First-principles data

When an ordered monolayer of the phosphonic acid C18H39O3P (R-PO(OH)2 → RPO3H* + H*, R = octadecyl, H* on a surface anion) on bare monoclinic ZrO2(-111) is calculated with r2SCAN+rVV10 on rev-vdW-DF2 geometries (remark: not checked against measurements; a small difference, which magnifies errors; at one density or more, a proton has passed between the heads, so the equation gives their average form; at one density or more, protons moved, so the layer isn't quite the equation's product), the differential reaction energy per molecule from 2.25 to 4.51 molecules/nm² (negative = favorable) is -3.3 eV.

When iPr-amd adsorbed on Ni-terminated δ-Ni2Si(100) (axes b < a < c) (iPr-amd: N,N'-diisopropylacetamidinate) is calculated with optB88-vdW//rev-vdW-DF2 (remark: the same calculation in rev-vdW-DF2 missed its lab check), the formation energy taking CH4(g), NH3(g) and H2(g) as reference states is 4.75 eV.

When tellurium-doped germanium (Fd-3m) with a substitutional dopant concentration of 6.8×10²⁰ cm⁻³ (1.56 at.%) (neutral dopants arranged periodically, fixed undoped r2SCAN cell, without spin-orbit interaction, Ec evaluated at L) is calculated with r²SCAN (remark: not checked against measurements), the number of conduction electrons per impurity atom is 2.

When pyrite-type RhSe2 in Pa-3 (r2SCAN structure) is calculated with r2SCAN + SOC + Boltzmann transport with a constant mean free path (remark: not checked against measurements), the transverse orbital magnetoresistance Δρ/ρ at Bλ = 100 T nm (averaged over three axes) is 2.7 %, the transverse orbital magnetoresistance Δρ/ρ at Bλ = 1000 T nm (averaged over three axes) is 47 %, the relative resistivity change from orbital motion in a longitudinal magnetic field, averaged over three axes at Bℓ = 100 T nm is 0.90 % and the relative resistivity change from orbital motion in a longitudinal magnetic field, averaged over three axes at Bℓ = 1000 T nm is 15 %.

We ran HSE on interstitial H near the interface of pseudomorphic Al0.25Ga0.75N on GaN(0001) (5.3 Å into the GaN from interface 1, the Ga face, (0001), of GaN against Al0.25Ga0.75N, bonded to 1 N at charge +1, bonded to 3 Ga at charge -1) (remark: one site in one model; a metastable level; this method missed its lab check) and found that its ET,vert(0→-1) − EV(GaN) is 3.08 eV, its E_relax after vertical transition (0 → -1) is 1.06 eV, its ET,vert(-1→0) − EV(GaN) is 1.13 eV, its E_relax after vertical transition (-1 → 0) is 0.89 eV and its mass-weighted structural difference between the equilibrium geometries in charge states 0 and -1 is 2.2 amu^½ Å.

When the CH3CH(C)OH* fragmentation step giving CH3CHC* + OH* on an Co(0001) slab is calculated with harmonic transition-state theory on RPBE//rev-vdW-DF2, the log10 of the forward rate constant in s⁻¹ at 200 °C is 5.0, the log10 of the forward rate constant in s⁻¹ at 300 °C is 6.4, the log10 of the forward rate constant in s⁻¹ at 400 °C is 7.5 and the log10 of the backward rate constant in site⁻¹ s⁻¹ at 300 °C and unit coverages is 2.3.

When Sn on Si's site next to interstitial H in α-quartz SiO2 in P3221 (charge 0, spin 1/2, about C1 symmetry, nucleus: Sn with 3 O at 1.94 to 2.01 Å, part of the defect and with the most spin) is calculated with HSE (remark: the isotropic part lacks core polarization), the principal ¹¹⁹Sn hyperfine coupling constant of smallest magnitude is -14358 MHz, the ¹¹⁹Sn HFC tensor principal value (second largest in magnitude) is -14365 MHz and the tin-119 hyperfine tensor eigenvalue with the largest absolute value is -15183 MHz.

When the gas-phase dissociation AlBr3(NHMe2)⁺ → AlBr3⁺ + HNMe2 is calculated with ωB97M-V//ωB97X-D3(BJ) (remark: not checked against measurements), the reaction energy for dissociation at 0 K is 2.94 eV.

When gaseous TaCl5(py)⁺ (doublet, cation of: pentachloro(pyridine)tantalum) is calculated with ωB97X-D3(BJ), the energy of zero-point vibrations is 2.700 eV.

When the reaction CH3CHCH2* → CH2CHCH2* + H* on Ni(111) is calculated with rev-vdW-DF2, the carbon-hydrogen distance in the activated complex (bond being broken) is 1.44 Å, the magnitude of the TS imaginary frequency with the slab atoms held fixed is 823 1/cm, the Bader charge on the adsorbate in the transition state (net) is -0.21 e and the ZPE correction to Ea,fwd is -0.13 eV.

We ran HSE06 (partly with r2SCAN force constants) + T-matrix and Boltzmann transport on oxygen on a lattice site (O_Ge) in Ge (defect charge -1, 1 unpaired spin, O shifted off its lattice site, akin to an interstitial-vacancy complex, no phonon scattering by electrons or holes) (remark: the same calculation in r2SCAN missed its lab check on dopants that give free carriers; leaves out scattering by the defect's spin or reorientation; from a small supercell, whose images affect the defect strongly; rough, as an atom is too loosely held to be harmonic) and found that its κL at 300 K with 1 × 10¹⁷ defects/cm³ is 66.2 W/m-K, its lattice thermal conductivity at 300 K for a defect concentration of 1 × 10¹⁸ cm⁻³ is 64.2 W/m-K, its κL at 300 K with 1 × 10¹⁹ defects/cm³ is 52.1 W/m-K and its κ_latt(300 K) at a defect concentration of 1×10²⁰ cm⁻³ is 26.3 W/m-K.

We ran RPBE//rev-vdW-DF2 on the reaction 2 CoCp(CO)2(g) + 5 Al(CH3)3(g) + 15/2 H2(g) → Co2Al5(s) + 2 CH3CHCH2(g) + 2 C2H4(g) + 4 CO(g) + 10 CH3(g) + 5 CH4(g) (remark: this method missed its lab check, putting depositions too far uphill) and found that its reaction energy from total electronic energies is 11.06 eV, its Gibbs free energy of reaction at 200 °C and 1 bar partial pressure of each gas is 5.66 eV, its Gibbs free energy of reaction at 300 °C and 1 bar partial pressure of each gas is 4.50 eV and its Gibbs free energy of reaction at 400 °C and 1 bar partial pressure of each gas is 3.39 eV.

When the reaction RhCl(PF3)2* → RhCl(PF3)* + PF3* on Rh(111) precovered with 3.8 NH per nm² (1.57 nm² cell) is calculated with harmonic transition-state theory on rev-vdW-DF2 (remark: this method missed its lab check on clean surfaces' barriers; may be too fast, as any rise to the separated fragments isn't counted), the log10 of the unblocked reaction probability per gas-surface encounter at 300 °C (no blocking by the layer) is 0.0.

When the vacancy–nitrogen complex (V_Al–N_O) in α-Al2O3 in R-3c, rhombohedral (charge -3, spin 1/2, about C1 symmetry, nucleus: Al with 1 N at 1.82 Å and 5 O at 1.89 to 2.01 Å, 1.82 Å from the atom with the most spin) is calculated with r2SCAN on HSE06 geometries, the ²⁷Al nuclear quadrupole coupling constant (NQCC) is -10.4 MHz and the ∫(ρ↑ − ρ↓) dV over the atom's Voronoi cell is 0.002 electrons.

When aluminum-site vanadium in AlN is calculated with r²SCAN, the nearest-neighbour V–N distance, charge state +1 is 1.89 Å, the displacement of V from the lattice site in charge state +1 is 0.05 Å, the nearest-neighbour V–N distance, charge state 0 is 1.97 Å, the displacement of V from the lattice site in charge state 0 is 0.06 Å, the nearest-neighbour V–N distance, charge state -1 is 2.05 Å and the displacement of V from the lattice site in charge state -1 is 0.08 Å.

We ran transition-state theory on r2SCAN+rVV10 on the reaction GaCl3 → GaCl2* + Cl* at a full inhibitor layer of aniline (bound by aniline → C6H6N* + ½ H2; 2.6 per nm²), less one molecule per cell, on bare Mo(110) (1.54 nm² cell, gas at 10 Pa) (remark: not checked against measurements; from a constrained structure, not a true saddle; other bonds change too; the top may be a constrained point on the way into the layer; with estimated vibrations) and found that its log10 of net reaction events per site per second at 150 °C, disregarding competing reactions is 0.0, its log10 of net reaction events per site per second at 250 °C, disregarding competing reactions is 2.5 and its log10 of net reaction events per site per second at 350 °C, disregarding competing reactions is 3.9.

When a Cl atom (in Cl3Ti; bonded to Ti; one of 2 alike) of the adsorbed product of the step O-H* + TiCl4 → O-TiCl3* + HCl on amorphous InGaZnO4 with 6.9 OH per nm² (coverage 0.86 per nm²) is calculated with HSE06 ΔSCF on r2SCAN+rVV10 geometries (remark: its lab check passed, but had no case like this; one small patch, and a learned potential made the glass; the surface is metastable, as it has a lower form; the product may have lower forms), the Cl 2p3/2 binding energy (referenced to the vacuum level of the adsorbate-free surface, calibrated to one measured line) is 203.53 eV.

When the Σ17 (334)[1-10] symmetric tilt grain boundary in CsCl-type IrAl is calculated with r²SCAN, the shortest Al-Al contact is 2.64 Å, the d_min(Al-Ir) is 2.41 Å and the shortest Ir-Ir contact is 2.75 Å.

We ran rev-vdW-DF2 on TiBr2_ads → TiBr_ads + Br_ads on silicon-terminated TiSi2(111) with the C54 structure (remark: this method missed its lab check) and found that its activation energy from the adsorbed reactant is 0.33 eV.

When Zr_Hf at the 180° domain wall on (010) in polar orthorhombic HfO2 (space group Pca2_1) (with the tetragonal pattern kept and the polar layers in register, at -1% biaxial strain across the polar axis, charge 0, defect at (0, 0, 0) of the non-polar parent's cell, one defect per 53 Å² of wall) is calculated with LDA on r2SCAN+rVV10 geometries (remark: not checked against measurements), the Eb to the domain wall (positive if attractive) is 0.035 eV and the abs(ΔE) between the two domains is 0.000 eV.

When the gas-phase ion-pair formation e⁻ + Co(CO)(NO)(OH2) → Co(CO)(OH2)⁺ + NO⁻ + e⁻ is calculated with PBE0-D3(BJ)//ωB97X-D3(BJ) (remark: not checked against measurements), the 0 K thermochemical limit for the reaction is 7.62 eV.

We ran HSE06 (partly with r2SCAN force constants) + T-matrix and Boltzmann transport on carbon-site tantalum (Ta_C) in 4H-SiC (4H, C(k) site, q = +1, off-center Ta, no phonon-carrier scattering, n_def = 1×10²⁰ cm⁻³, orientational average) (remark: the same calculation in r2SCAN missed its lab check on dopants that give free carriers; the defect's scattering is probably a little low; from a small supercell, whose images affect the defect strongly) and found that its lattice contribution to thermal conductivity at 300 K including boundary scattering with Lb = 20 nm is 21.1 W/m-K, its lattice contribution to thermal conductivity at 300 K including boundary scattering with Lb = 100 nm is 37.4 W/m-K and its lattice contribution to thermal conductivity at 300 K including boundary scattering with Lb = 1000 nm is 52.9 W/m-K.

When the reaction [C4H9O3P]H* + Ru(EtCp)2 → [C4H9O3P]Ru(EtCp)* + EtCpH (Ru(EtCp)2 = bis(ethylcyclopentadienyl)ruthenium) at a full inhibitor layer of butylphosphonic acid (bound by BuPO3H2 + H* → PC4H10O3* + H2; 5.1 per nm²) on H-passivated Si(100)-2×1 with each dimer atom bonded to one H (A = 1.18 nm² per cell) is calculated with r2SCAN+rVV10 (remark: not checked against measurements; from a constrained structure, not a true saddle), the ΔETS (vs. separated reactants) is 6.05 eV and the activation barrier from the adsorbed state is 6.67 eV.

When an added Sb atom in a-Si2N2O (in charge state +2, EF = (E_VBM + E_CBM)/2, averaged over the most favourable site per cell) is calculated with r2SCAN+rVV10 on r2SCAN geometries (remark: not checked against measurements; a learned potential made the glass; the guest binds to a flaw of the glass in some cells), the solution energy with bulk antimony as the reference state is 3.83 eV and the E_sol vs. isolated Sb atom is 1.04 eV.